Calculated properties

According to DFT-PBEsol, CaCo<sub>2</sub>O<sub>6</sub> (P-31m) (using the CaIr<sub>2</sub>O<sub>6</sub> cell parameters) (remark: without LO-TO splitting) has a maximum zone-center phonon frequency (no LO-TO splitting) of 604 1/cm.